Computed values

r2SCAN predicts that Li₂MgPaS₄ (I4̄m2) has a mean atoms-in-molecules (AIM) basin volume for Li of 3.9 Å³, a mean atoms-in-molecules (AIM) basin volume for Mg of 6.0 Å³, a mean atoms-in-molecules (AIM) basin volume for Pa of 19.5 Å³ and a mean atoms-in-molecules (AIM) basin volume for S of 31.3 Å³.
r2SCAN+U+rVV10 predicts that FeO₃ (C2/m) has a mean atoms-in-molecules (AIM) basin volume for Fe of 7.6 Å³ and a mean atoms-in-molecules (AIM) basin volume for O of 14.1 Å³.